Calculated properties

Formula; Symmetry; Functional; Real permittivity ε′ at 633 nm; Imaginary relative permittivity (2nk) at 633 nm
cubic ZnWTi2; Fm-3m; r2SCAN meta-GGA; -4.4; 26
tetragonal Pt12TaY3; P4/mmm; r2SCAN meta-GGA; 22; 31